compound & space group & case & functional & p-projected spin magnetization within the atom's PAW sphere [electrons] \\
\hline
monoclinic HfO2 & P21/c & Ca on Hf's site next to N on O's site, charge -2, spin 1/2, on the O site with 4 Hf at a mean 2.20 Å, about C1 symmetry, nucleus: O with 3 Hf at 2.04 to 2.17 Å, 2.77 Å from the atom with the most spin & DFT-HSE06 & 0.027 \\
monoclinic ZrO2 & P21/c & Al on Zr's site next to N on O's site, charge +3, spin 1/2, on the O site with 3 Zr at a mean 2.09 Å, about C1 symmetry, nucleus: O with 1 N at 1.30 Å and 2 Zr at 2.18 to 2.40 Å, 1.3 Å from the atom with the most spin & DFT-HSE06 & 0.185 \\
aluminium nitride & - & yttrium-magnesium pair (Y_{Al}–Mg_{Al}), charge +1, spin 1, about C1 symmetry, nucleus: N with 3 Al at 1.90 to 1.94 Å and 1 Mg at 2.11 Å, 3.09 Å from the atom with the most spin & DFT-HSE06 & 0.449 \\